We ran r²SCAN+rVV10 on the reaction Se-Se + H2 → Se-H + H-Se of one molecule with one Se-Se bond in As2Se3 (amorphous) (at one 2.37 Å bond picked for a low product, with the attacked Se bonded to 1 Se and 1 As, and the leaving Se to 1 Se and 1 As at an angle of 97° to the bond, at the transition state) (remark: a learned potential made the glass; other bonds change too) and found that its imaginary normal-mode frequency with the remainder of the glass matrix immobilized is 313 cm-1, its r(Se_attacked···Se_leaving) is 3.67 angstrom, its interatomic distance from the attacked Se center to the attacking H of the reacting molecule is 1.97 angstrom, its internuclear distance r between the attacking and transferred H atoms of the molecule is 0.84 angstrom and its interatomic distance between the departing Se and the migrating H is 1.97 angstrom.